Crystal & Case & Functional & Remark & Result \\
\hline
(101)-oriented alpha-cristobalite SiO2 with 4.9 Q3 Si-OH surface sites per nm² & band of the Mo-Cl stretch of Cl bonded to Mo (one mode per cell) at the reacting site after the step O-MoCl4* + AlMe3 → O-MoMeCl3* + AlMe2Cl (earlier: MoCl5 binds at O-H and loses Cl as HCl), in-plane cell area of 1.6 nm² & r²SCAN+rVV10 & not checked against measurements; the product may have lower forms; less sure, as it couples to atoms that were held & IR intensity per cell with the field normal to the surface 11 km/mol \\
otherwise H-covered Si(001)-2×1 & band of the symmetric Si-H stretch of SiH3 bonded to Si (one mode per cell) at the reacting site after the step SiH3Cl(g) → SiH3* + Cl* (at the two atoms of one dimer (bare Si and bare Si)), 2.4 nm² cell & GGA-PBEsol & not checked against measurements; the product may have lower forms; rough, from few k-points & IR band intensity per simulation cell (sum over both field directions parallel to the surface) 55 km/mol \\
bare Mo(110) & band of the symmetric stretch of H bonded to Mo and Si (mixed with the antisymmetric stretch of H bonded to Mo and Si; 2 modes per cell) at the reacting site before the step Cl* + SiH3* → SiH3Cl (earlier: SiH3Cl dissociates at its bond to Cl), 1.1 nm² cell & GGA-PBEsol & not checked against measurements & IR intensity per cell with the field normal to the surface 14 km/mol \\
hydroxylated α-Al2O3(0001) with a bridging OH density of 15.3 nm⁻² & band of the bend of OH bonded to two Al (the highest in wavenumber of 4 such; one mode per cell) at the reacting site after the step O-SiMe3* + AlMe3 → O-AlMe2* + SiMe4 (earlier: SiMe3(NMe2) binds at O-H and loses NMe2 as HNMe2), in-plane cell area of 1.4 nm² & GGA-PBEsol & not checked against measurements; the product may have lower forms & IR intensity per cell with the field normal to the surface 2.2 km/mol \\
hydroxylated (010) β-Ga2O3 (OH coverage: 5.8 nm⁻² terminal, 5.8 nm⁻² bridging) & band of the antisymmetric Ga-O stretch of OH bonded to two Ga (mixed with the Ga-O stretch of OH bonded to Ga; 8 modes per cell), in-plane cell area of 1.4 nm² & r²SCAN+rVV10 & not checked against measurements; noisy force constants; less sure, as it couples to atoms that were held & IR intensity per cell with the field normal to the surface 16 km/mol \\
ruthenium(0001) carrying a quarter monolayer of oxygen in hcp hollows, (2×2) & band of the rock of CH3 bonded to O (2 modes per cell) at the reacting site after the step MeOH → OMe* + H* (MeOH dissociates at a bond to H), in-plane cell area of 1.0 nm² & GGA-PBEsol & not checked against measurements; the product may have lower forms & IR intensity per cell with the field normal to the surface 0.1 km/mol \\
GaAs(110), with one OH on each top Ga and one H on each top As & band of the rock of CH3 bonded to Si (the highest in wavenumber of 3 such; 3 modes per cell) at the reacting site after the step O-H* + SiMe3(NMe2) → O-SiMe3* + HNMe2, 1.4 nm² cell & GGA-PBEsol & not checked against measurements; the product may have lower forms & IR intensity per cell with the field normal to the surface 9.1 km/mol \\
(0001)-oriented β-Si3N4 with 6.0 NH2 and 6.0 NH surface species per nm² & band of the wag of NH2 bonded to Hf and Si (mixed with the twist of NH2 bonded to Hf and Si; the higher in wavenumber of 2 such; one mode per cell) at the reacting site before the step N-HfCl2(NH2)* + NH3 → N-HfCl(NH2)2* + HCl (earlier: HfCl4 binds at N-H and loses Cl as HCl, then NH3 replaces the grafted group's Cl with NH2, releasing HCl), in-plane cell area of 1.5 nm² & rev-vdW-DF2 & not checked against measurements & IR intensity per cell with the field normal to the surface 16 km/mol \\
amorphous InGaZnO4 with 6.9 OH per nm² & band of the Hf-O stretch of O bonded to Hf and two Zn (mixed with the symmetric Zn-O stretch of O bonded to Hf and two Zn; one mode per cell) at the reacting site after the step O-H* + O-HfCl3* → (O)2HfCl2* + HCl (earlier: HfCl4 binds at O-H and loses Cl as HCl), 1.2 nm² cell & GGA-PBEsol & not checked against measurements; one small patch, and a learned potential made the glass; the product may have lower forms; rough, from few k-points & IR band intensity per simulation cell (sum over both field directions parallel to the surface) 450 km/mol \\
(2×1)-reconstructed Ge(100) surface with each dimer capped by one OH and one H and all OH on the same side of the row & band of the antisymmetric C-H stretch of CH3 bonded to Si (6 modes per cell) at the reacting site after the step O-H* + SiMe3(NMe2) → O-SiMe3* + HNMe2, in-plane cell area of 1.3 nm² & rev-vdW-DF2 & not checked against measurements; the product may have lower forms & IR intensity per cell with the field normal to the surface 18 km/mol \\
bare silver (111) substrate & band of the umbrella of CH3 bonded to N (mixed with the antisymmetric deformation of CH3 bonded to Si; 2 modes per cell) at the reacting site after the step SiMe3(NMe2) → SiMe3* + NMe2*, in-plane cell area of 1.2 nm² & GGA-PBEsol & not checked against measurements; the product may have lower forms & IR intensity per cell with the field normal to the surface 0.3 km/mol \\
hydroxylated m-HfO2(-111) with 2.3 terminal and 2.3 bridging OH groups per nm² & band of the bend of OH bonded to two Hf (the lower in wavenumber of 2 such; 3 modes per cell) at the reacting site before the step O-H* + TiCl4 → O-TiCl3* + HCl, in-plane cell area of 1.3 nm² & r²SCAN+rVV10 & not checked against measurements & IR intensity per cell with the field normal to the surface 82 km/mol \\
bare cobalt (0001) substrate & band of the bend of CH bonded to two C (mixed with the bend of CH bonded to two C and two Co; the highest in wavenumber of 3 such; one mode per cell) at the reacting site after the step aniline → NHPh* + H* (aniline dissociates at a bond to H), in-plane cell area of 0.8 nm² & rev-vdW-DF2 & not checked against measurements; the product may have lower forms & IR intensity per cell with the field normal to the surface 0.1 km/mol \\